DFT (PBEsol) predicts that TaFeSr₂O₆ (Fm3̄m, no. 225) (remark: doubtful: two programs disagree under PBEsol) has a bulk modulus of 141 GPa.
DFT (PBEsol) gives TiZrRb₄Sb₄ (I222, no. 23) a bulk modulus of 17 GPa.
r2SCAN meta-GGA gives Cd₃BeS₄ (I4̄2m, no. 121) a bulk modulus of 69 GPa.
DFT (PBEsol) gives Rh8Ge (I4/mmm) a bulk modulus of 275 GPa.
PET-MAD-S 1.6 (machine-learned potential) predicts that Ga₃Al₅N₄As₄ (Cm, no. 8) has a bulk modulus of 90 GPa.
HSE06 hybrid DFT predicts that Ag₂Rh₂Ca₃SrN₂ (Fmmm, no. 69) has a bulk modulus of 74 GPa.
MACE-MPA-0 (machine-learned potential) predicts that Ir3Pt2Ni (C2/m) has a bulk modulus of 307 GPa.
r2SCAN meta-GGA gives RuPt6Ni (P4/mmm) a bulk modulus of 240 GPa.